Computed values

[G0W0@ωB97X-D3(BJ)//ωB97X-D3(BJ)] gaseous InHMe2, name: hydridodimethylindium (remark: not checked against measurements): E_B of occupied level 2 (numbered from the HOMO, degenerate levels grouped) = 9.9 eV, E_B of occupied level 3 (numbered from the HOMO, degenerate levels grouped) = 13.8 eV, E_B of occupied level 4 (numbered from the HOMO, degenerate levels grouped) = 13.8 eV, E_B of occupied level 5 (numbered from the HOMO, degenerate levels grouped) = 21.6 eV, E_B of occupied level 6 (numbered from the HOMO, degenerate levels grouped) = 24.1 eV
[G0W0@ωB97X-D3(BJ)//ωB97X-D3(BJ)] gaseous PbS2, name: lead disulfide (remark: not checked against measurements): E_B of occupied level 2 (numbered from the HOMO, degenerate levels grouped) = 10.7 eV, E_B of occupied level 3 (numbered from the HOMO, degenerate levels grouped) = 11.6 eV, E_B of occupied level 4 (numbered from the HOMO, degenerate levels grouped) = 15.7 eV, E_B of occupied level 5 (numbered from the HOMO, degenerate levels grouped) = 21.2 eV, E_B of occupied level 6 (numbered from the HOMO, degenerate levels grouped) = 22.0 eV
[G0W0@ωB97X-D3(BJ)//ωB97X-D3(BJ)] gaseous MgCl(OH), name: chloro(hydroxo)magnesium (remark: not checked against measurements): E_B of occupied level 2 (numbered from the HOMO, degenerate levels grouped) = 11.6 eV, E_B of occupied level 3 (numbered from the HOMO, degenerate levels grouped) = 12.7 eV, E_B of occupied level 4 (numbered from the HOMO, degenerate levels grouped) = 16.6 eV, E_B of occupied level 5 (numbered from the HOMO, degenerate levels grouped) = 24.1 eV, E_B of occupied level 6 (numbered from the HOMO, degenerate levels grouped) = 29.7 eV
[G0W0@ωB97X-D3(BJ)//ωB97X-D3(BJ)] gaseous SnCl2, name: tin dichloride (remark: not checked against measurements): E_B of occupied level 2 (numbered from the HOMO, degenerate levels grouped) = 11.3 eV, E_B of occupied level 3 (numbered from the HOMO, degenerate levels grouped) = 11.6 eV, E_B of occupied level 4 (numbered from the HOMO, degenerate levels grouped) = 12.2 eV, E_B of occupied level 5 (numbered from the HOMO, degenerate levels grouped) = 13.0 eV, E_B of occupied level 6 (numbered from the HOMO, degenerate levels grouped) = 16.0 eV, E_B of occupied level 7 (numbered from the HOMO, degenerate levels grouped) = 24.3 eV
[G0W0@ωB97X-D3(BJ)//ωB97X-D3(BJ)] gaseous MgCp(tBu), name: (tert-butyl)(cyclopentadienyl)magnesium (remark: not checked against measurements): E_B of occupied level 2 (numbered from the HOMO, degenerate levels grouped) = 8.9 eV, E_B of occupied level 3 (numbered from the HOMO, degenerate levels grouped) = 11.2 eV, E_B of occupied level 4 (numbered from the HOMO, degenerate levels grouped) = 12.7 eV, E_B of occupied level 5 (numbered from the HOMO, degenerate levels grouped) = 13.1 eV, E_B of occupied level 6 (numbered from the HOMO, degenerate levels grouped) = 13.2 eV, E_B of occupied level 7 (numbered from the HOMO, degenerate levels grouped) = 13.6 eV
[G0W0@ωB97X-D3(BJ)//ωB97X-D3(BJ)] gaseous In(O2CH)3, name: tris(formato)indium (remark: not checked against measurements): E_B of occupied level 2 (numbered from the HOMO, degenerate levels grouped) = 12.1 eV, E_B of occupied level 3 (numbered from the HOMO, degenerate levels grouped) = 12.5 eV, E_B of occupied level 4 (numbered from the HOMO, degenerate levels grouped) = 14.6 eV, E_B of occupied level 5 (numbered from the HOMO, degenerate levels grouped) = 15.8 eV, E_B of occupied level 6 (numbered from the HOMO, degenerate levels grouped) = 16.4 eV, E_B of occupied level 7 (numbered from the HOMO, degenerate levels grouped) = 17.0 eV
[G0W0@ωB97X-D3(BJ)//ωB97X-D3(BJ)] gaseous InH2(NEt2), name: (diethylamido)dihydridoindium (remark: not checked against measurements): E_B of occupied level 2 (numbered from the HOMO, degenerate levels grouped) = 10.5 eV, E_B of occupied level 3 (numbered from the HOMO, degenerate levels grouped) = 10.6 eV, E_B of occupied level 4 (numbered from the HOMO, degenerate levels grouped) = 12.0 eV, E_B of occupied level 5 (numbered from the HOMO, degenerate levels grouped) = 12.5 eV, E_B of occupied level 6 (numbered from the HOMO, degenerate levels grouped) = 13.1 eV, E_B of occupied level 7 (numbered from the HOMO, degenerate levels grouped) = 13.4 eV
[G0W0@ωB97X-D3(BJ)//ωB97X-D3(BJ)] gaseous AlHCl2, name: dichlorohydridoaluminium (remark: not checked against measurements): E_B of occupied level 2 (numbered from the HOMO, degenerate levels grouped) = 12.3 eV, E_B of occupied level 3 (numbered from the HOMO, degenerate levels grouped) = 12.9 eV, E_B of occupied level 4 (numbered from the HOMO, degenerate levels grouped) = 13.4 eV, E_B of occupied level 5 (numbered from the HOMO, degenerate levels grouped) = 13.8 eV, E_B of occupied level 6 (numbered from the HOMO, degenerate levels grouped) = 15.7 eV, E_B of occupied level 7 (numbered from the HOMO, degenerate levels grouped) = 25.3 eV